Simulation summary

revM06 run on SnSi₇ in No. 160 finished: calculated band gap = 1.70 eV
DFT-PBEsol run on ZrS (zirconium monosulfide) in No. 129 finished: density of states within about 0.4 eV of the Fermi level = 0.587 states/eV per atom